DFT results

SnMgAg₂S₄ [I4̄2m, #121] | r2SCAN meta-GGA | shear modulus: 15 GPa | Young's modulus of elasticity: 41 GPa
Al₃Ca₂C₄ [C2/m, #12] | r2SCAN meta-GGA | magnetic moment: 0.00 Bohr magnetons per atom